Calculated properties

1. β-Si3N4(0001) surface terminated with 6.0 NH2 and 6.0 NH per nm², band of the symmetric N-H stretch of weakly hydrogen-bonded NH2 bonded to Hf and Si (2 modes per cell) at the reacting site after the step N-H* + N-HfCl3* → (N)2HfCl2* + HCl (earlier: HfCl4 binds at N-H and loses Cl as HCl), 1.5 nm² cell: rev-vdW-DF2 (remark: not checked against measurements; the product may have lower forms) infrared intensity (per cell, field normal to the surface) 3.6 km/mol
2. α-quartz SiO2(10-10) with 7.6 vicinal silanols per nm², band of the bend of OH bonded to Si (6 modes per cell) at the reacting site before the step O-H* + HfCl4 → O-HfCl3* + HCl, 1.3 nm² cell: rev-vdW-DF2 (remark: not checked against measurements) infrared intensity (per cell, field normal to the surface) 160 km/mol
3. Ru(0001), with a quarter layer of O in hcp hollows (2×2), band of the antisymmetric Pt-C stretch of CH3 bonded to Pt (mixed with the skeletal bend at CH bonded to two C and Pt; 3 modes per cell) at the reacting site after the step Pt(MeCp)Me3 → C9H15Pt* + H* (Pt(MeCp)Me3 dissociates at a C-H bond of the ring's methyl), 1.0 nm² cell: DFT-PBEsol (remark: not checked against measurements; the product may have lower forms) infrared intensity (per cell, field normal to the surface) 19 km/mol
4. (-111)-oriented monoclinic HfO2 with a bare surface, band of the Si-N stretch of N bonded to two C, Hf and Si (mixed with the symmetric Si-C stretch of CH3 bonded to Si; symmetric N-C stretch of CH3 bonded to N; one mode per cell) at the reacting site after the step SiMe2(NMe2)2 → SiMe2(NMe2)* + NMe2*, 1.3 nm² cell: r2SCAN+rVV10 (remark: not checked against measurements; the product may have lower forms) infrared intensity (per cell, field normal to the surface) 1.7 km/mol
5. bare Ge(100), with buckled dimers (p(2×2)), band of the skeletal bend at N bonded to two C and Ge (mixed with the Ge-N stretch of N bonded to two C and Ge; motion of the slab's own bonds; one mode per cell) at the reacting site after the step SiMe3(NMe2) → SiMe3* + NMe2*, 1.3 nm² cell: DFT-PBEsol (remark: not checked against measurements; the product may have lower forms; rough, from few k-points) infrared intensity (per cell, summed over both in-plane directions) 39 km/mol
6. H-passivated Si(100)-2×1 surface made up of H–Si–Si–H dimers, band of the symmetric stretch of H bonded to two B (the lower in wavenumber of 2 such; one mode per cell) at the reacting site after the step Si-H* + B2H6 → Si-B2H5* + H2, 1.2 nm² cell: DFT-PBEsol (remark: not checked against measurements; the product may have lower forms; rough, from few k-points) infrared intensity (per cell, summed over both in-plane directions) 20 km/mol
7. hydroxylated m-ZrO2(-111) with 4.5 bridging OH/nm², band of the bend of OH bonded to two Zr (the higher in wavenumber of 2 such; one mode per cell) at the reacting site before the step O-HfCl3* + H2O → O-HfCl2(OH)* + HCl (earlier: HfCl4 binds at O-H and loses Cl as HCl), 1.3 nm² cell: DFT-PBEsol (remark: not checked against measurements) infrared intensity (per cell, field normal to the surface) 0.3 km/mol
8. amorphous InGaZnO4 with 6.9 OH per nm², band of the rock of SiH2 bonded to N and O (one mode per cell) at the reacting site before the step O-H* + O-SiH2(NEt2)* → (O)2SiH2* + HNEt2 (earlier: SiH2(NEt2)2 binds at O-H and loses NEt2 as HNEt2), 1.2 nm² cell: DFT-PBEsol (remark: not checked against measurements; one small patch, and a learned potential made the glass; rough, from few k-points) infrared intensity (per cell, summed over both in-plane directions) 19 km/mol